Formula & Space group & Theory & Remark & Highest zone-center phonon [cm-1] \\
\hline
tetragonal HfCaN2 & No. 129 & GGA-PBEsol & without LO-TO splitting & 756 \\
trigonal MnRu2 & No. 164 & GGA-PBEsol & not the ground state; without LO-TO splitting & 253 \\
monoclinic ZnCd5S5Se & No. 8 & PET-OMat-S+D3(BJ) (machine-learned potential) & without LO-TO splitting & 302 \\
tetragonal PbSnInMg & No. 99 & SevenNet-l3i5 (machine-learned potential) & doubtful: it relaxed to a cell whose proportions differ from the given one's by over 8%; without LO-TO splitting & 170 \\